Within r²SCAN+U+rVV10, Fe2CdBr8 in C2/m, no. 12 is found to have a 4d-projected electron count per Cd site in the occupied bands of 10, a DOS-weighted average of E − E_VBM over occupied Cd 4d states of -7.29 eV, a 3d-projected electron count per Fe site in the occupied bands of 5.9, a DOS-weighted average of E − E_VBM over occupied Fe 3d states of -5.41 eV, a 4p-projected electron count per Br site in the occupied bands of 5.5 and a DOS-weighted average of E − E_VBM over occupied Br 4p states of -1.47 eV.

Within r²SCAN+U, GaZrMoO6 in P42nm is found to have a stiffness matrix element C11 of 292 GPa, a stiffness matrix element C12 of 190 GPa, a stiffness matrix element C13 of 164 GPa, a stiffness matrix element C33 of 401 GPa, a stiffness matrix element C44 of 99.4 GPa and a stiffness matrix element C66 of 191 GPa.

SrCa2B18 in P4/mmm was studied in DFT (r2SCAN), where its reflectivity at 450 nm equals 35 %, its reflectivity at 550 nm equals 30 %, its reflectivity at 633 nm equals 28 % and its reflectivity at 650 nm equals 28 %.

Within r²SCAN+rVV10, AuK2AsI6 in R3, no. 146 is found to have an average partial charge on potassium by Bader partitioning of 0.85 e, an average partial charge on gold by Bader partitioning of -0.03 e, an average partial charge on arsenic by Bader partitioning of 0.63 e and an average partial charge on iodine by Bader partitioning of -0.38 e.